First-principles data

At the r2SCAN+rVV10 level, the Ru (0001)/ZrO2 (001) (baddeleyite type) interface shows a spacing of 1.67 Å.
According to r2SCAN+rVV10 with HSE06 band edges, the CrB-type TaB (010)/corundum-type Cr2O3 (01-12) contact (remark: this method failed a lab check: a barrier's change between two metals on one substrate) has an electron barrier of 1.46 eV and a hole barrier of 3.08 eV.
At the dielectric-dependent PBE0 level, amorphous Hf0.7Ta0.3O2.15 on top of Si (remark: a learned potential made the glass; this method failed its lab check) shows a theoretical insulator gap of 5.758 eV.
According to r2SCAN with hybrid band edges, amorphous B0.9Al0.1O1.5 on top of 4H-SiC (remark: a learned potential made the glass) has a hole barrier of 3.531 eV.
At the r2SCAN+rVV10 level, trigonal Sb2Te (0001) on a rhombohedral CdCN2 (01-12) substrate (remark: this method failed a lab check: work of separation) shows a work of separation of 0.34 J/m².
According to r2SCAN with HSE06 band edges, the crystalline Sc/amorphous ZrO2 interface (remark: a learned potential made the glass; doubtful) has a hole barrier of 4.339 eV.
According to r2SCAN with hybrid band edges, amorphous Si0.8Sr0.2O1.8 on top of 3C-SiC (remark: a learned potential made the glass; this method failed its lab check) has an electron barrier of 3.505 eV and a hole barrier of 2.468 eV.
According to r2SCAN with HSE06 band edges, Si (110) with an ErSi overlayer, with segregated Ba (remark: this method failed its lab check; 4f levels left out) has an electron barrier of 0.51 eV and a hole barrier of 0.61 eV.
According to r2SCAN+rVV10 with HSE06 band edges, I-42d CdSiAs2(110) on P-3m1 BaMg2P2(10-11) has a valence offset (film less substrate) of 0.34 eV and a conduction offset (film less substrate) of 0.03 eV.
According to r2SCAN, InAs (001) with an YSn3 overlayer has an interface energy of -0.24 J/m².
According to a dielectric-dependent hybrid+SOC, the interface of β-Al1.5Ga0.5O3 with β-Al0.5Ga1.5O3 on a (−201) β-Al1.5Ga0.5O3 substrate has an electron barrier from the first layer into the second of -0.958 eV, a theoretical first layer's gap of 7.043 eV and a theoretical second layer's gap of 5.748 eV.
At the r2SCAN level, the TlW/amorphous ZrO2 interface (remark: a learned potential made the glass) shows a work function of the parted electrode of 3.762 eV and a unrelaxed work of separation of 0.608 J/m².